Compound & System & Functional & Remark & Result \\
\hline
amorphous InGaZnO4 with 6.9 OH per nm² & surface Zn atom (bonded to H and 3 O; 3.4 Å below the adsorbate-free surface's top heavy atom) beside intact adsorbed SiHCl3, coverage 0.86 per nm² & HSE06 ΔSCF on r2SCAN+rVV10 geometries & its lab check passed, but had no case like this; one small patch, and a learned potential made the glass; the surface is metastable, as it has a lower form; at best metastable, as a reacted form is lower; a bond of the surface opens & Zn 2p3/2 chemical shift referenced to the substrate's own Zn 2p3/2 line 0.24 eV \\
hydroxylated wurtzite ZnO(0001) (5.6 bridging OH/nm²) & surface Zn atom (bonded to 3 O, and to O of the adsorbate; 1.3 Å below the adsorbate-free surface's top heavy atom; Zn-O 1.96 to 1.98 Å, Zn-adsorbate O 2.06 Å) beside intact adsorbed acetic acid, 0.92 nm⁻² coverage & r2SCAN ΔSCF on r2SCAN+rVV10 geometries & the slab has an unscreened polarization field; the slab's own field lowers the top's lines by roughly 0.2 eV against the substrate's; at best metastable, as a reacted form is lower; a bond of the surface opens & Zn 2p3/2 chemical shift referenced to the substrate's own Zn 2p3/2 line 0.40 eV; Zn 2p3/2 XPS shift due to initial-state effects, measured from the substrate's own peak 0.17 eV \\